Relaxed structures from a DFT study of these cases:
- perovskite CaTiO3 with 1 Bi for Ca and 1 Sc for Ti in 8 formula units; one quasi-random cell, stress-free
- perovskite BiScO3; stress-free

They can include metastable forms, forms that only their symmetry keeps from distorting, and reference structures, such as a clean host or a free molecule. Many lattices were held, and may come from another functional. Learned potentials proposed many of the starting structures, and made any amorphous part.

A crystal, started in the perovskite structure (1 Bi, 7 Ca, 24 O, 1 Sc and 7 Ti atoms), loosely relaxed in PBEsol with the lattice free:
40
Lattice="7.686 -0.0092 0.0777 -0.0092 7.6645 -0.0031 0.0775 -0.003 7.6748" pbc="T T T"
O 2.218 1.581 0.034
Ca 0.242 0.005 0.143
O 5.428 2.199 0.063
Ca 4.013 -0.001 0.264
O 6.034 0.011 1.619
O 7.608 5.397 1.625
O 7.673 2.261 1.705
O 2.387 3.76 1.717
Ti 2.023 1.931 1.883
Sc 1.941 5.726 1.918
Ti 5.75 5.681 1.94
Ti 5.842 1.869 1.952
O 1.484 0.072 2.185
O 3.845 1.549 2.28
O 5.521 3.819 2.31
O 3.918 6.097 2.306
Ca 3.734 3.78 3.721
Ca 7.537 3.806 3.691
O 6.053 1.658 3.91
O 1.64 2.296 3.894
O 1.467 5.495 3.94
O 6.113 6.004 3.906
Bi 0.226 7.547 4.024
Ca 4.116 7.629 3.999
O 2.173 0.033 5.353
O 3.857 5.418 5.428
O 3.866 2.252 5.521
O 6.155 3.834 5.628
Ti 2.021 1.945 5.715
Ti 5.855 1.855 5.842
Ti 2.043 5.687 5.819
Ti 5.846 5.702 5.843
O 5.413 0.005 6.012
O 7.711 1.624 6.181
O 1.753 3.844 6.217
O 7.674 6.073 6.197
Ca 3.815 3.772 7.501
Ca 7.541 3.793 7.623
O 2.318 6.167 7.608
O 5.433 5.451 7.712

A crystal, started in the perovskite structure (1 Bi, 7 Ca, 24 O, 1 Sc and 7 Ti atoms), loosely relaxed in PBEsol with the lattice free:
40
Lattice="7.6382 0.0002 -0.0086 0.0002 7.6871 -0.0779 -0.0086 -0.0779 7.6913" pbc="T T T"
O 5.993 2.239 -0.016
O 1.587 2.267 -0.01
Ca 3.842 7.421 0.029
Ca 3.822 3.667 0.136
O 3.788 1.62 1.507
O 1.447 0.04 1.638
O 6.081 0.001 1.616
O 7.539 5.28 1.621
Ti 1.925 1.93 1.826
Ti 5.724 1.883 1.829
Ti 5.682 5.644 1.819
Sc 1.91 5.704 1.844
O 3.879 6.204 2.07
O 5.306 3.804 2.174
O 7.582 2.179 2.277
O 2.244 3.726 2.269
Bi 0.033 0.066 3.567
Ca 7.632 4 3.669
O 5.363 1.583 3.841
O 6.045 6.003 3.786
O 2.173 1.5 3.863
O 1.542 6.078 3.858
Ca 3.804 3.557 3.96
Ca 3.816 7.47 3.952
O 3.806 5.497 5.287
O 1.591 3.777 5.392
O 6.005 3.781 5.419
O 7.607 1.517 5.565
Ti 1.935 1.777 5.74
Ti 5.687 1.797 5.703
Ti 1.927 5.608 5.726
Ti 5.743 5.648 5.687
O 3.793 2.226 5.971
O 5.407 -0.057 6.07
O 2.185 -0.045 6.14
O 7.603 5.892 6.101
Ca 7.604 3.863 7.405
Ca 7.614 0.09 7.517
O 2.267 5.327 7.554
O 5.36 5.372 7.61

A crystal, started in the perovskite structure (1 Bi, 7 Ca, 24 O, 1 Sc and 7 Ti atoms), relaxed in PBEsol with the lattice free:
40
Lattice="7.6798 -0.0107 -0.0874 -0.0108 7.658 0.0106 -0.0875 0.0105 7.6855" pbc="T T T"
O 6.078 1.612 -0.045
O 1.641 2.295 0.004
Ca 7.502 3.783 0.048
O 6.104 6.035 -0.038
Ca 3.622 3.788 0.093
O 5.518 3.838 1.49
O 3.859 1.577 1.572
O 3.893 6.144 1.559
O 1.458 0.089 1.674
Ti 5.691 1.904 1.798
Ti 5.71 5.719 1.777
Ti 1.829 1.99 1.863
Sc 1.916 5.722 1.903
O 5.994 0.029 2.232
O -0.009 2.325 2.234
O 2.396 3.767 2.166
O 7.579 5.492 2.325
Ca 3.961 0.004 3.554
Bi 0.192 7.557 3.669
O 5.415 2.22 3.803
O 5.32 5.458 3.831
O 2.197 1.585 3.865
Ca 7.398 3.812 3.921
O 2.182 6.18 3.93
Ca 3.669 3.784 4.042
O 1.656 3.845 5.342
O 7.606 1.667 5.441
O 7.574 6.021 5.372
O 5.326 0.012 5.505
Ti 1.89 1.862 5.732
Ti 5.685 1.895 5.658
Ti 5.637 5.715 5.655
Ti 1.856 5.675 5.791
O 5.998 3.838 5.92
O 3.771 2.22 6.056
O 3.754 5.457 6.113
O 2.028 0.038 6.196
Ca 3.961 0.015 7.485
Ca 0.016 7.656 7.465
O 1.442 5.381 7.617

A crystal, started in the perovskite structure (1 Bi, 7 Ca, 24 O, 1 Sc and 7 Ti atoms), relaxed in r2SCAN+rVV10 with the lattice free:
40
Lattice="7.6866 -0.0099 -0.079 -0.0099 7.6738 0.0107 -0.0791 0.0107 7.6926" pbc="T T T"
O 6.078 1.626 -0.038
O 1.652 2.29 0.008
Ca 7.515 3.786 0.043
O 6.112 6.037 -0.031
Ca 3.638 3.794 0.086
O 5.521 3.848 1.508
O 3.864 1.582 1.585
O 3.9 6.152 1.561
O 1.459 0.088 1.689
Ti 5.703 1.91 1.815
Ti 5.713 5.727 1.788
Ti 1.842 1.994 1.87
Sc 1.924 5.731 1.902
O 6.007 0.03 2.224
O -0.006 2.329 2.226
O 2.39 3.774 2.17
O 7.589 5.515 2.339
Ca 3.964 0.005 3.573
Bi 0.186 7.552 3.661
O 5.431 2.217 3.81
O 5.327 5.483 3.839
O 2.202 1.598 3.872
Ca 7.423 3.816 3.932
O 2.183 6.185 3.934
Ca 3.685 3.793 4.043
O 1.672 3.855 5.359
O 7.585 6.019 5.38
O 5.351 0.013 5.52
O 7.619 1.693 5.466
Ti 1.892 1.869 5.738
Ti 5.697 1.899 5.676
Ti 5.652 5.729 5.671
Ti 1.867 5.693 5.799
O 5.99 3.848 5.929
O 3.782 2.213 6.061
O 3.763 5.482 6.124
O 2.029 0.038 6.194
Ca 3.964 0.022 7.498
Ca 0.019 7.675 7.483
O 1.45 5.401 7.624

A crystal, started in the perovskite structure (1 Bi, 7 Ca, 24 O, 1 Sc and 7 Ti atoms), relaxed in LDA with the lattice free:
40
Lattice="7.6098 -0.0069 -0.0937 -0.0071 7.5747 0.0068 -0.0941 0.0067 7.5976" pbc="T T T"
O 6.027 1.586 -0.064
O 6.051 5.976 -0.062
O 1.61 2.278 -0.013
Ca 3.573 3.764 0.098
Ca 7.427 3.766 0.089
O 5.447 3.79 1.445
O 3.806 1.55 1.535
O 3.851 6.075 1.517
O 1.43 0.083 1.633
Ti 5.64 1.904 1.805
Ti 5.655 5.661 1.783
Ti 1.842 1.956 1.857
Sc 1.894 5.663 1.878
O 2.378 3.723 2.143
O 5.93 0.022 2.197
O -0.021 2.291 2.214
O 7.51 5.391 2.252
Ca 3.925 0.006 3.51
Bi 0.195 7.511 3.636
O 5.35 2.202 3.739
O 2.169 1.546 3.803
O 5.28 5.386 3.761
Ca 7.325 3.78 3.877
O 2.172 6.113 3.874
Ca 3.634 3.761 4.007
O 7.535 1.623 5.341
O 1.638 3.79 5.26
O 7.51 5.961 5.292
O 5.267 0.006 5.421
Ti 5.628 1.891 5.624
Ti 5.595 5.67 5.607
Ti 1.858 1.874 5.69
Ti 1.843 5.636 5.722
O 5.967 3.788 5.846
O 3.734 2.204 5.983
O 3.725 5.375 6.026
O 2.013 0.025 6.127
Ca 3.934 0.012 7.397
Ca 0.015 7.573 7.374
O 1.429 5.297 7.521
